Computed values

Y3PtZn2 (P-3m1, No. 164), on the lattice of Sc3PtZn2 by DFT (PBEsol) -> density of states within about 0.2 eV of the Fermi level 0.603 states/eV per atom, Drude plasma energy (mean over directions) 4.144 eV, Drude plasma energy (in the basal plane) 4.314 eV, Drude plasma energy (along c) 3.779 eV, resistivity times mean free path, ρλ (mean over directions) 12.92 10⁻¹⁶ Ω m², resistivity times mean free path, ρλ (in the basal plane) 12.05 10⁻¹⁶ Ω m²
epsilon-tantalum(III) nitride (P-62m, No. 189) by HISS+SOC -> density of states within about 0.2 eV of the Fermi level 0.060 states/eV per atom
LiCuH (P4/mmm, No. 123), on the lattice of LiPdH by BEEF-vdW -> density of states within about 0.2 eV of the Fermi level 0.248 states/eV per atom, mean Fermi velocity 8.092 10⁵ m/s, Drude plasma energy (mean over directions) 6.605 eV, Drude plasma energy (in the basal plane) 6.955 eV, Drude plasma energy (along c) 5.842 eV, resistivity times mean free path, ρλ (mean over directions) 9.664 10⁻¹⁶ Ω m²
In2BNP2 (Cm) by DFT (PBEsol) -> density of states within about 0.2 eV of the Fermi level 0.064 states/eV per atom
indium(II) telluride-II, -1.2% biaxial strain in the (111) plane by WC -> density of states within about 0.2 eV of the Fermi level 0.477 states/eV per atom, mean Fermi velocity 9.779 10⁵ m/s
Pd3Zn (Pmmm), on the lattice of Rh3Zn by DFT (r2SCAN) (remark: doubtful: the average over energy may be far from the value at the Fermi level itself, and can even change the other way) -> density of states within about 0.2 eV of the Fermi level 0.722 states/eV per atom
HfNb3Zn4 (I4/mmm, No. 139) by DFT (r2SCAN) -> density of states within about 0.2 eV of the Fermi level 0.518 states/eV per atom
elemental ruthenium, +2% uniaxial strain along [1-100], other dimensions held by DFT (PBEsol) -> density of states within about 0.2 eV of the Fermi level 0.805 states/eV per atom, mean Fermi velocity 6.480 10⁵ m/s, energy relative to the unstrained cell 10.03 meV/atom, uniaxial stress, positive in tension 11.66 GPa
Hf4ZnInN2 (P-6m2) by TM -> density of states within about 0.2 eV of the Fermi level 0.318 states/eV per atom
Si7C (P-4m2, No. 115), at 10 GPa by r²SCAN+D3(BJ) -> density of states within about 0.2 eV of the Fermi level 0.038 states/eV per atom
WNbC2 (Pmm2, No. 25) by DFT (PBEsol) -> density of states within about 0.2 eV of the Fermi level 0.617 states/eV per atom, mean Fermi velocity 3.685 10⁵ m/s
PtNi3Si2 (P4mm) by hybrid DFT (HSE06) -> density of states within about 0.2 eV of the Fermi level 0.115 states/eV per atom
titanium trialuminide (Pmmm, No. 47), on the lattice of NiAl3 by WC -> density of states within about 0.2 eV of the Fermi level 0.532 states/eV per atom, mean Fermi velocity 3.370 10⁵ m/s
MgHfAu2 (Fm-3m), on the lattice of MgHfPd2 by r²SCAN+rVV10 -> density of states within about 0.2 eV of the Fermi level 0.429 states/eV per atom, mean Fermi velocity 7.130 10⁵ m/s
orthorhombic molybdenum nickel boride by r²SCAN+SOC -> density of states within about 0.2 eV of the Fermi level 0.350 states/eV per atom
Ga2Se2Te (R-3m, No. 166) by r²SCAN+rVV10 -> density of states within about 0.2 eV of the Fermi level 0.255 states/eV per atom
Zr2NiAg (Fm-3m, No. 225) by SCAN -> density of states within about 0.2 eV of the Fermi level 1.234 states/eV per atom, mean Fermi velocity 3.261 10⁵ m/s
TaZrC (P31m, No. 157) by vdW-DF-cx -> density of states within about 0.2 eV of the Fermi level 0.691 states/eV per atom
SbTe (I4/mmm, No. 139) by rVV10 -> density of states within about 0.2 eV of the Fermi level 0.403 states/eV per atom, mean Fermi velocity 11.24 10⁵ m/s
AgCoIn2Bi2 (F222, No. 22) by DFT (r2SCAN) -> density of states within about 0.2 eV of the Fermi level 0.406 states/eV per atom, spin polarisation near the Fermi level -0.33 %, largest spin moment on one atom 1.748 μB
NbSiAs (P4/nmm), -1% biaxial strain in the (110) plane by SG4 -> density of states within about 0.2 eV of the Fermi level 0.192 states/eV per atom, energy relative to the unstrained cell 4.595 meV/atom, mean in-plane stress, positive in tension -4.500 GPa
CsZn4P2As (P4/mmm), on the lattice of CsCd4P2As by r²SCAN+D3(BJ) -> density of states within about 0.2 eV of the Fermi level 0.135 states/eV per atom
MgRhCu2 (P4/mmm, No. 123) by DFT (r2SCAN) -> density of states within about 0.2 eV of the Fermi level 0.514 states/eV per atom, mean Fermi velocity 4.727 10⁵ m/s, Drude plasma energy (mean over directions) 5.590 eV, Drude plasma energy (in the basal plane) 5.690 eV, Drude plasma energy (along c) 5.385 eV, resistivity times mean free path, ρλ (mean over directions) 9.336 10⁻¹⁶ Ω m²
diiron carbide (I4/mcm, No. 140), on the lattice of Fe2B by DFT (PBEsol) -> density of states within about 0.2 eV of the Fermi level 0.803 states/eV per atom, spin polarisation near the Fermi level -23.23 %, largest spin moment on one atom 1.863 μB